Simulation summary

formula	symmetry	case	theory	remark	result	experiment
monoclinic FeCl₂	C2/m, no. 12	-	r2SCAN+U+rVV10 shifted to the HSE06 gap	-	n at 589 nm along the indicatrix axis 6° from the crystallographic c axis 1.88; refractive index at 589 nm nearly normal to the bc plane 1.95; index of refraction along b at a wavelength of 589 nm 1.98	FeCl2 (lawrencite, R-3m): refractive index 1.567 (at 589 nm, in the basal plane)
monoclinic Ir₂BaAs₂	C2/c, no. 15	-	DFT (r2SCAN)	-	Ir quadrupolar coupling magnitude 276 MHz; Ir NQR frequency ν_NQR (highest line) 157 MHz	-
a-Al₀.₈Be₀.₂O₁.₄/4H-SiC gate stack	-	-	r2SCAN with hybrid band edges	a learned potential made the glass; this method failed a lab check: barrier for electrons	conduction band offset (CBO, barrier for electrons) 1.076 eV	-
monoclinic BiIrSc₄	P2₁/m, no. 11	-	DFT (r2SCAN)	-	principal component of the electric field gradient at the iridium site -10.4 ×10²¹ V/m²; electric field gradient asymmetry η at the iridium nucleus 0.01; Ir quadrupolar coupling magnitude 204 MHz; Ir NQR frequency ν_NQR (highest line) 102 MHz	-
cubic GaIrTiMg	F-43m, no. 216	-	HSE06 + spin-orbit coupling	-	undoped Seebeck coefficient at 900 K 417 uV/K	-
trigonal Au₂CaBaP₂	P-3m1, no. 164	-	DFT (r2SCAN)	-	principal component of the electric field gradient at the gold site 53.2 ×10²¹ V/m²	-
K4CoIr3S8	R-3m	-	DFT (r2SCAN)	-	Ir quadrupolar coupling magnitude 193 MHz; Ir NQR frequency ν_NQR (highest line) 105 MHz	-
Ba3Nb2O2(PO4)4	P-1	Ti on Nb's site	r2SCAN with HSE06 band edges	-	(-/0) acceptor level above the valence band 1.54 eV; (-/0) acceptor level below the conduction band 3.35 eV	-